First-principles data

Compound & Space group & System & Functional & Remark & net spin moment [μB/atom] \\
\hline
Mo$_3$VCs$_2$O$_{12}$ & C2 & - & PBE+U & - & 0.06 \\
CuVCl$_2$F & C2/m & at 4.5 GPa & GGA-PBEsol & doubtful: it relaxed to a cell whose proportions differ from the given one's by over 8% & 0.00 \\